Simulation summary

## CsBa2I5 (space group Immm)
r2SCAN+rVV10 results
field gradient Vzz (Cs): -2.88 ×10²¹ V/m²
field gradient's asymmetry (Cs): 0.43
quadrupole coupling size (Cs): 0.239 MHz
highest NQR line (Cs): 0.050 MHz
field gradient Vzz (Ba): -4.51 ×10²¹ V/m²
field gradient's asymmetry (Ba): 0.74

## K2Sb4O11 (space group C2/m, No. 12)
r2SCAN shifted to the HSE06 gap results
refractive index at long wavelengths: 1.74
electronic permittivity: 3.04
refractive index at 589 nm: 1.77
birefringence at long wavelengths: 0.034
birefringence at 589 nm: 0.036
Abbe number: 37